Calculated properties

With r2SCAN meta-GGA, we obtain for the GaZn$_{2}$CuTe$_{4}$(103) surface in I$\bar{4}$, no. 82 an E$_{surf}$ of 0.4 J/m2.